Computed values

According to rev-vdW-DF2//r²SCAN+rVV10, NO bound to hydroxylated monoclinic ZrO2(-111), areal density of bridging OH 4.5/nm² (undissociated, 0.75 molecules/nm²) (remark: not checked against measurements) has an adsorption energy (negative if bound) of -0.46 eV.

According to ωB97M-V//r²SCAN+rVV10, BH3 on β-Si3N4(0001) with surface coverages of 6.0 NH2/nm² and 6.0 NH/nm² (undissociated, 0.67 molecules/nm²) (remark: not checked against measurements; counts from the monomer, though the vapour can be largely dimers) has an adsorption energy (negative if bound) of -1.69 eV.

According to RPBE//rev-vdW-DF2, MoF3 on tetragonal MoSi2(112) with Si termination (remark: the same calculation in rev-vdW-DF2 missed its lab check) has an adsorption energy E_ads (negative = bound) of -2.38 eV and a formation energy referenced to solid Mo and gas-phase HF and H2 of -1.43 eV.

According to RPBE-D3//r²SCAN+rVV10, CF2/a-HfO2 with 6.7 surface OH groups per nm² (undissociated, 0.84 molecules/nm²) (remark: not checked against measurements; partly dissociated, with a bond stretched by over 18%; one small patch, and a learned potential made the glass; at best metastable, as a reacted form is lower in r2SCAN+rVV10; a bond of the surface opens) has an adsorption energy (negative if bound) of -1.03 eV.

According to RPBE//rev-vdW-DF2, Ru(CH2CHCHCH2)(PhEt) adsorbed on Ru(0001) precovered with 1.3 PhEt per nm² (1.59 nm² cell, PhEt: ethylbenzene) (remark: the same calculation in rev-vdW-DF2 missed its lab check on clean surfaces) has an adsorption energy E_ads (negative = bound) of 0.71 eV and a change in E_ads with respect to the pristine surface (positive = less strongly bound) of 1.12 eV.

At the r²SCAN+rVV10 level, CO2/α-cristobalite SiO2(101), surface groups: 2.4 OSiMe3 nm⁻² + 2.4 OH nm⁻² (undissociated, 0.61 molecules/nm²) (remark: not checked against measurements; one of several forms of this termination; at best metastable, as a reacted form is lower in r2SCAN+rVV10) shows an adsorption energy (negative if bound) of -0.39 eV.

According to ωB97M-V//r²SCAN+rVV10, HCOOH/Si(111):CH3, with each top-layer Si bonded to a single CH3 (undissociated, 0.87 molecules/nm²) (remark: not checked against measurements) has an adsorption energy (negative if bound) of -0.22 eV.

At the RPBE-D3//r²SCAN+rVV10 level, hexafluorobutadiene adsorbed on hydroxylated α-Al2O3(0001), with 15.3 bridging OH per nm² (undissociated, 0.73 molecules/nm²) (remark: not checked against measurements) shows an adsorption energy (negative if bound) of -0.52 eV.